Computed values

[HSE06 hybrid DFT] c-elemental silicon, N in an interstitial position, charge 0, spin 1/2, about Cs symmetry, nucleus: Si with 4 Si at 2.36 to 2.45 Å, 5.66 Å from the atom with the most spin (remark: the isotropic part lacks core polarization): ²⁹Si isotropic hf coupling (Axx + Ayy + Azz)/3 = -90.3 MHz, ²⁹Si anisotropic hyperfine parameter b (with A∥ = a + 2b) = -6.58 MHz